Simulation summary

Compound & Space group & System & Functional & Remark & Principal ¹⁷O hyperfine value (smallest in size) [MHz] & Principal ¹⁷O hyperfine value (middle in size) [MHz] & Principal ¹⁷O hyperfine value (largest in size) [MHz] & Core-polarization part of the isotropic ¹⁷O hyperfine coupling [MHz] \\
\hline
monoclinic HfO2 & P21/c & N on O's site next to Zr on Hf's site, charge 0, spin 1/2, on the O site with 3 Hf at a mean 2.08 Å, about C1 symmetry, nucleus: O with 3 Hf at 2.04 to 2.14 Å, 2.8 Å from the atom with the most spin & HSE & this charge is never the stable one & -3.44 & -3.70 & -19.2 & 4.18 \\
ordered Hf$_{0.5}$Zr$_{0.5}$O$_{2}$ & Pc, monoclinic & defect pair of hydrogen in an interstitial position and titanium at the hafnium position, polar orthorhombic phase, Hf and Zr in alternate (001) planes, charge -3, spin 1, about C1 symmetry, nucleus: O with 1 Hf at 2.00 Å, 1 Zr at 2.08 Å and 1 Ti at 2.22 Å, 2.22 Å from the atom with the most spin & HSE & - & 0.23 & 1.68 & 2.64 & 0.24 \\